With r2SCAN on r2SCAN+rVV10 geometries, we obtain for a surface O atom (bonded to 2 Si, and to Hf of the adsorbate; 2.4 Å below the adsorbate-free surface's top heavy atom) beside intact adsorbed Hf(OMe)4 on a-SiO₂ with CH₃ bonded to surface Si at 4.1 groups/nm² (coverage 0.69 per nm²) (remark: one small patch, and a learned potential made the glass) a Bader charge of O (ground state) of -1.58 e and a Bader charge of O (with the core hole, counting its charge) of -0.92 e.
With r2SCAN on r2SCAN+rVV10 geometries, we obtain for an O atom (in C9H24HfN3O3; bonded to H and O; donating an H bond to O) of the adsorbed product of the step O-Hf(NEtMe)3* + O3 → O-Hf(NEtMe)2(NMeCHMe-OOOH)* (earlier: Hf(NEtMe)4 binds at O-H and loses NEtMe as HNEtMe) on hydroxylated monoclinic HfO₂(-111) surface (2.3 terminal OH/nm², 2.3 bridging OH/nm²) (coverage 0.76 per nm²) (remark: the product may have lower forms; less sure, as electrons probably drifted into a level that the hole pulls down) a Bader charge of O (with the core hole, counting its charge) of -0.37 e and an adsorbate's gain of Bader electrons with the core hole (which overstates the charge transfer) of 0.20.